formula & case & method & remark & ΔE$_{sub}$ [eV] \\
\hline
α-arsenic(III) telluride & Ga$_{\mathrm{Te}}$ defect (site 1 of 3), 1 in every 18 substituted & LDA & doubtful: it includes the strain energy of another functional's geometry & 0.61 \\